[r²SCAN+rVV10] RbInS2 (space group No. 15): stiffness matrix element C46 = 0.2 GPa
[r²SCAN] MgAg4Au5 (space group No. 123) (remark: elastically unstable): stiffness matrix element C11 = 108 GPa, stiffness matrix element C12 = 119 GPa, stiffness matrix element C13 = 113 GPa, stiffness matrix element C33 = 147 GPa, stiffness matrix element C44 = 44.2 GPa, stiffness matrix element C66 = 65.4 GPa
[r²SCAN] Ti2TlC (space group P63/mmc): stiffness matrix element C11 = 301 GPa, stiffness matrix element C12 = 76.5 GPa, stiffness matrix element C13 = 55.0 GPa, stiffness matrix element C33 = 251 GPa, stiffness matrix element C44 = 77.8 GPa
[r²SCAN] Ta4Nb7 (space group No. 2): stiffness matrix element C11 = 238 GPa, stiffness matrix element C12 = 157 GPa, stiffness matrix element C13 = 156 GPa, stiffness matrix element C22 = 241 GPa, stiffness matrix element C23 = 158 GPa, stiffness matrix element C33 = 241 GPa